crystal & system & theory & remark & log10 of the rate constant for non-dissociative desorption in s⁻¹ at 150 °C & log10 of the rate constant for non-dissociative desorption in s⁻¹ at 250 °C & log10 of the rate constant for non-dissociative desorption in s⁻¹ at 350 °C & log10 of the rate constant for non-dissociative desorption in s⁻¹ at 450 °C \\
\hline
SiOCH, modeled as methylated amorphous SiO2 with 2.8 Si-CH3 and 1.4 OH per nm² & H2 adsorbed on a full inhibitor layer of butyl(dimethylamino)dimethylsilane (bound by SiMe2(nBu)(NMe2) + H* → SiC6H15* + C2H7N; 0.7 per nm²), 1.45 nm² cell & transition-state theory on optB88-vdW//r²SCAN+rVV10 & r2SCAN+rVV10 missed its lab check on layers' densities and losses; one patch of a glass that a learned potential made; the slab may have a lower form & 11.0 & 10.9 & 10.9 & 10.8 \\
a-Si3N4 with 4.3 NH2/nm² and 4.3 NH/nm² & H2 adsorbed on a full inhibitor layer of trichloro(propyl)silane (bound by Si(nPr)Cl3 + H* → SiC3H7Cl2* + HCl; 2.6 per nm²), 1.16 nm² cell & transition-state theory on HSE06-D3(BJ)//r²SCAN+rVV10 & r2SCAN+rVV10 missed its lab check on layers' densities and losses; one patch of a glass that a learned potential made; the slab has a lower form & 12.9 & 12.9 & 12.8 & 12.8 \\